{"formula": "SrCaSn2Te4", "sg": "P2/m, #10", "case": "neutral Sn monovacancy (site 1 of 2), 32-atom cell, from the pure elements", "xc": "MACE-MPA-0 (machine-learned potential)", "defect formation energy [eV]": 0.73}
{"formula": "chalcopyrite ZnGeSb2", "case": "neutral Zn monovacancy, 32-atom cell, from the pure elements", "xc": "r2SCAN+SOC", "remark": "doubtful: it includes the strain energy of another functional's geometry", "defect formation energy [eV]": 1.46}
{"formula": "Te3As4", "sg": "C2/m, #12", "case": "neutral As self-interstitial, 42-atom cell, As-rich", "xc": "MS0", "remark": "doubtful: it includes the strain energy of another functional's geometry", "defect formation energy [eV]": 1.25}
{"formula": "MoPd3", "sg": "I4/mmm, #139", "case": "neutral Mo monovacancy, 36-atom cell, Mo-rich", "xc": "PET-OMat-S (machine-learned potential)", "defect formation energy [eV]": 0.77}
{"formula": "NaSrLaBr6", "sg": "P3, #143", "case": "neutral Br monovacancy (next to 8 Br, 2 La, 1 Na and 1 Sr), 27-atom cell, from the pure elements", "xc": "r2SCAN-L", "remark": "doubtful: it includes the strain energy of another functional's geometry", "defect formation energy [eV]": 3.45}
{"formula": "Ca2NiTe4O10Cl2", "sg": "P-1", "case": "neutral Cl vacancy, 38-atom cell, from the pure elements", "xc": "r2SCAN+rVV10", "remark": "doubtful: it includes the strain energy of another functional's geometry", "defect formation energy [eV]": 3.51}
{"formula": "Ta2AgAl3", "sg": "P6_3/mmc, #194", "case": "neutral antisite Ag on the Ta sublattice, 36-atom cell, from the pure elements", "xc": "PET-OMAD-S (machine-learned potential)", "defect formation energy [eV]": 1.60}
{"formula": "ZrTi2NiSi4", "sg": "Pm, #6", "case": "neutral Ni monovacancy, 32-atom cell, from the pure elements", "xc": "DFT (r2SCAN)", "defect formation energy [eV]": 1.24}
{"formula": "Y2Ga3Al3", "sg": "Pmmm, #47", "case": "neutral Y monovacancy, 32-atom cell, from the pure elements", "xc": "WC", "remark": "doubtful: it includes the strain energy of another functional's geometry", "defect formation energy [eV]": 2.89}
{"formula": "Nb3Mo9Al4", "sg": "P-4m2, #115", "case": "neutral Mo monovacancy (site 3 of 3), 32-atom cell, from the pure elements", "xc": "PET-MAD-S 1.6 (machine-learned potential)", "defect formation energy [eV]": 2.93}
{"formula": "Co2PtNi2Al5", "sg": "P4mm", "case": "neutral Al vacancy (next to 4 Co and 4 Ni), 40-atom cell, from the pure elements", "xc": "mBEEF", "remark": "doubtful: it includes the strain energy of another functional's geometry", "defect formation energy [eV]": 3.27}
{"formula": "Sc5Ga2N7", "sg": "C2/m, #12", "case": "neutral Ga monovacancy, 42-atom cell, from the pure elements", "xc": "hybrid DFT (HSE06)", "remark": "doubtful: it includes the strain energy of another functional's geometry", "defect formation energy [eV]": 6.75}
{"formula": "Sn4Sb3Te", "sg": "Cmmm", "case": "neutral Sb interstitial, 32-atom cell, from the pure elements", "xc": "r2SCAN+rVV10", "defect formation energy [eV]": 1.97}
{"formula": "RuCo3CuAl3", "sg": "P4mm, #99", "case": "neutral Al monovacancy (next to 9 Al, 1 Co and 4 Ru), 32-atom cell, from the pure elements", "xc": "r2SCAN+rVV10", "remark": "doubtful: it includes the strain energy of another functional's geometry", "defect formation energy [eV]": 2.98}
{"formula": "Hf3TaS4Se4", "sg": "Cm, #8", "case": "neutral Se monovacancy (site 1 of 4), 24-atom cell, from the pure elements", "xc": "optB88-vdW", "remark": "doubtful: it includes the strain energy of another functional's geometry", "defect formation energy [eV]": 3.67}
{"formula": "MgZnO2", "sg": "P6_3mc, #186", "case": "neutral O monovacancy (next to 3 Mg and 1 Zn), 32-atom cell, from the pure elements", "xc": "SCAN", "remark": "doubtful: it includes the strain energy of another functional's geometry", "defect formation energy [eV]": 5.99}
{"formula": "Pt2Cu3", "sg": "C2/m, #12", "case": "neutral C in an interstitial position, 30-atom cell, Cu-rich", "xc": "PET-OMAD-S (machine-learned potential)", "defect formation energy [eV]": 1.90}
{"formula": "RbScFeCl6", "sg": "P312", "case": "neutral Rb interstitial, 27-atom cell, from the pure elements", "xc": "DFT (PBEsol)", "defect formation energy [eV]": -1.30}
{"formula": "Pt6AuSn", "sg": "P4/mmm, #123", "case": "neutral antisite Au on the Sn sublattice, 32-atom cell, from the pure elements", "xc": "DFT (PBEsol)", "defect formation energy [eV]": 1.63}
{"formula": "Rh4Ni", "sg": "I4/m, #87", "case": "neutral antisite Ni on the Rh sublattice, 30-atom cell, Rh-rich", "xc": "DFT (r2SCAN)", "defect formation energy [eV]": 0.05}
{"formula": "Y4Cu2ZnGa", "sg": "R-3m, #166", "case": "neutral antisite Ga on the Y sublattice (next to 4 Cu, 1 Ga and 3 Zn), 32-atom cell, from the pure elements", "xc": "DFT (LDA)", "remark": "doubtful: it includes the strain energy of another functional's geometry", "defect formation energy [eV]": 0.90}
{"formula": "Zn3Ga5", "sg": "R-3m", "case": "neutral Ga vacancy (next to 6 Ga), 32-atom cell, Ga-rich", "xc": "hybrid DFT (HSE06)", "remark": "doubtful: it includes the strain energy of another functional's geometry", "defect formation energy [eV]": -0.07}
{"formula": "SrCa2TeO6", "sg": "R-3, #148", "case": "neutral Sr monovacancy, 40-atom cell, from the pure elements", "xc": "hybrid DFT (HSE06)", "remark": "doubtful: it includes the strain energy of another functional's geometry", "defect formation energy [eV]": 9.07}
{"formula": "TaSn3S7Se", "sg": "P3m1, #156", "case": "neutral antisite Se on the Sn sublattice (site 3 of 3), 36-atom cell, from the pure elements", "xc": "rev-vdW-DF2", "remark": "doubtful: it includes the strain energy of another functional's geometry", "defect formation energy [eV]": 1.59}
{"formula": "Sr2AuAg3Al4", "sg": "P-4m2, #115", "case": "neutral Al monovacancy (site 2 of 3), 30-atom cell, from the pure elements", "xc": "r2SCAN+SOC", "remark": "doubtful: it includes the strain energy of another functional's geometry", "defect formation energy [eV]": 1.21}
{"formula": "Sr2Cu4ZnSi3", "sg": "P-4m2, #115", "case": "neutral Cu self-interstitial, 30-atom cell, from the pure elements", "xc": "DFT (r2SCAN)", "defect formation energy [eV]": 1.43}
{"formula": "Sc2HfIn3", "sg": "P4/mmm", "case": "neutral Hf-on-In antisite (next to 4 Hf, 4 In and 4 Sc), 24-atom cell, from the pure elements", "xc": "hybrid DFT (HSE06)", "remark": "doubtful: it includes the strain energy of another functional's geometry", "defect formation energy [eV]": 0.82}
{"formula": "In3GaAl4As8", "sg": "Pm", "case": "neutral Al vacancy (site 1 of 4), 32-atom cell, from the pure elements", "xc": "PET-OMat-S (machine-learned potential)", "defect formation energy [eV]": 3.52}
{"formula": "double perovskite Sr2CoReO6", "case": "neutral Sr monovacancy, 30-atom cell, from the pure elements", "xc": "DFT (PBEsol)", "remark": "doubtful", "defect formation energy [eV]": 4.85}
{"formula": "Hf3ZrTaS10", "sg": "P3m1, #156", "case": "neutral S monovacancy (site 5 of 10), 45-atom cell, from the pure elements", "xc": "rVV10", "defect formation energy [eV]": 3.60}
{"formula": "Ta3In", "sg": "Pm-3n, #223", "case": "neutral antisite In on the Ta sublattice, 32-atom cell, Ta-rich", "xc": "PET-MAD-S 1.6 (machine-learned potential)", "defect formation energy [eV]": 0.57}
{"formula": "Mg2YCu9", "sg": "C2/m, #12", "case": "neutral antisite Cu on the Mg sublattice, 36-atom cell, from the pure elements", "xc": "hybrid DFT (HSE06)", "remark": "doubtful: it includes the strain energy of another functional's geometry", "defect formation energy [eV]": 0.59}